- Zr6CuTe2 (P31m), S substituting for Te, 1 in 12: r²SCAN density of states within about 0.4 eV of the Fermi level 0.613 states/eV per atom
- Bi3InSe6 (P21/m): PET-OMat-S (machine-learned potential) formation energy -0.35 eV/atom
- Ir4Cu3O12 (Im-3), neutral Ir interstitial, 38-atom cell, from the pure elements: MS-PBEl (remark: doubtful: it includes the strain energy of another functional's geometry) formation energy 4.11 eV
- tetragonal ThZn<sub>4</sub> (I4/mmm), Mg-on-Zn substitution (Mg<sub>Zn</sub>) (4-fold site), 1 in 20: GGA-PBEsol substitution energy 0.47 eV
- monoclinic Na<sub>2</sub>TlInS<sub>4</sub> (P2/m), neutral Tl-site vacancy (V<sub>Tl</sub>), 32-atom cell: r²SCAN mean outward shift of the defect site's first shell of neighbours 0.056 Å, largest shift of a host atom 0.085 Å
- monoclinic SrPd<sub>2</sub>Zn (C2/m), neutral Zn antisite on the Pd site (Zn<sub>Pd</sub>), 36-atom cell: GGA-PBEsol density of states within about 0.4 eV of the Fermi level 0.348 states/eV per atom
- tetragonal PtPdAgGa (P4mm), Pb-on-Ga substitution (Pb<sub>Ga</sub>), 1 in 8: r²SCAN substitution energy 2.43 eV
- monoclinic FeCoPt<sub>5</sub>Ni<sub>3</sub> (Cm): PET-OMat-S (machine-learned potential) transverse speed of sound in a polycrystal 2.505 km/s, elastic Debye temperature 350.1 K
- orthorhombic HfAg<sub>7</sub>Au (Imm2): r²SCAN volume 17.8 Å³/atom
- tetragonal FeAlO<sub>4</sub> (I4<sub>1</sub>md), (100) face, 9.3 Å film: GGA-PBEsol (remark: not the ground state) surface energy 0.87 J/m2
- YIn6, (100) film, about 10 Å thick: vdW-DF3-opt1 work function 4.12 eV
- tetragonal Ti<sub>4</sub>IrRh (P4/mmm), (101) face, 5.8 Å film: r2SCAN+SOC density of states within about 0.2 eV of the Fermi level 0.978 states/eV per atom
- monoclinic Pt<sub>2</sub>Pd<sub>3</sub>Zn<sub>2</sub> (C2/m), (100) face, 13.1 Å film: r2SCAN+SOC density of states within about 0.2 eV of the Fermi level 0.753 states/eV per atom
- rhombohedral ScZn<sub>3</sub>GaO<sub>6</sub> (R3m), neutral O-site vacancy (V<sub>O</sub>) (site 3 of 6), 33-atom cell, from the pure elements: HSE formation energy 4.46 eV
- Mg2C (Fm-3m), (110) surface, 11.5 Å film: SCAN ionization energy 4.10 eV
- tetragonal Nb<sub>2</sub>WSi<sub>2</sub> (P4/mbm), (101) face, 9.3 Å film: HISS+SOC theoretical band gap 0.00 eV
- LaIrGe, (001)-oriented slab, about 10 Å thick (on the ordered crystal's own axes), with Y for the outermost La: GGA-PBEsol work function 3.92 eV
- MgCd2Zn2Se5 (R3m), neutral Se interstitial, 40-atom cell, from the pure elements: SCAN+rVV10 (remark: doubtful: it includes the strain energy of another functional's geometry) formation energy 1.41 eV
- hexagonal TaCo (P6<sub>3</sub>/mmc), (10-10) face, 12.9 Å film: HSE theoretical band gap 0.00 eV
- monoclinic Sc<sub>4</sub>AsSb<sub>2</sub>Bi (P2/m): MVS density of states within about 0.4 eV of the Fermi level 0.144 states/eV per atom
- RuPdO<sub>4</sub>, (010)-oriented slab, about 10 Å thick ({110} on the underlying tetragonal axes): r²SCAN work function 6.55 eV
- orthorhombic VIr<sub>2</sub>Al<sub>8</sub> (Immm), (001) face, 5.5 Å film: r²SCAN density of states within about 0.2 eV of the Fermi level 0.606 states/eV per atom
- rhombohedral CaMgAu<sub>2</sub> (R-3m), (11-20) face, 9.3 Å film: HSE theoretical band gap 0.00 eV
- hexagonal AuBi (P6<sub>3</sub>/mmc), (10-10) face, 11.9 Å film: HSE theoretical band gap 0.00 eV
- orthorhombic Rh<sub>3</sub>CuAl<sub>4</sub> (Pmmm), Ni-on-Cu substitution (Ni<sub>Cu</sub>), 1 in 4: PET-OMat-S (machine-learned potential) substitution energy -0.76 eV
- rhombohedral Sc<sub>4</sub>Pd<sub>2</sub>NiZn (R-3m), (11-20) face, 11.5 Å film: r²SCAN surface energy 1.31 J/m2
- HfPt2 (I4/mmm), (001) surface, 13.0 Å film: GGA-PBEsol work function 4.91 eV
- orthorhombic VCoNi<sub>2</sub>Si<sub>5</sub> (Imm2), (010) face, 5.7 Å film: LDA (remark: doubtful: it includes the strain energy of another functional's geometry) surface energy 2.10 J/m2
- beta-indium monoselenide, Zr-on-In substitution (Zr<sub>In</sub>), 1 in 16: r2SCAN+rVV10 (remark: doubtful: the moment doesn't fit the electron count, so bands are partly filled on this k-mesh) net spin moment of the cell 0.778 μB, largest spin moment on one atom 0.330 μB
- triclinic PdSe<sub>6</sub>Br<sub>2</sub> (P-1), Cl-on-Br substitution (Cl<sub>Br</sub>), 1 in 6: rVV10 substitution energy -0.09 eV
- Sr2Pd3Ge (R-3m), neutral Pd vacancy, 24-atom cell: GGA-PBEsol density of states within about 0.4 eV of the Fermi level 0.429 states/eV per atom
- rhombohedral SrNiF<sub>6</sub> (R-3m), (11-20) face, 10.7 Å film: r²SCAN surface energy 0.28 J/m2